Computed values

* triclinic PbAgCuSrSSe₃ (P1, No. 1): DFT-PBEsol E_f -0.6 eV/atom
* SrLaAgSe3 (Cmcm): r²SCAN+D3(BJ) E_f -1.8 eV/atom
* monoclinic TiSn₂Se₄Te₂ (C2/m, No. 12): r²SCAN+D3(BJ)-ATM+SOC E_f -0.6 eV/atom
* Ba2SnGeO6 (P21): vdW-DF2 E_f -2.4 eV/atom
* FeRhPt4 (Amm2): DFT-HSE06 (remark: doubtful) E_f -0.3 eV/atom
* LaRh2Cu4 (I4/mmm): r²SCAN-L E_f -0.2 eV/atom
* hexagonal Al₃Pd₂La (P6/mmm, No. 191): MACE-MPA-0 (machine-learned potential) E_f -0.8 eV/atom
* Ge2SnS2Te (P3m1): OFR2 E_f -0.2 eV/atom